C15 Laves phase BaPd2 (Fd-3m), (111) surface, ending in half a plane of Pd over Ba by DFT-r2SCAN → electron work function 2.2 eV
Si₂N₂O, magnesium interstitial migration, orthorhombic, +2 charge state by DFT-r2SCAN (remark: this method missed its lab check) → Em along [0 0 1] 0.62 eV
cubic Y₂O₃, interstitial aluminum by DFT-HSE06 → acceptor ionization energy (0/-) 5.07 eV, (0/-) thermodynamic transition level below the conduction band edge 0.58 eV
silver zinc aluminum selenide AgZn₂AlSe₄ (I4̄2m), indium at the zinc position, under the most favorable growth conditions for the defect by r2SCAN with HSE06 band edges (remark: further charges may be stable) → formation energy with the Fermi level at midgap 0.17 eV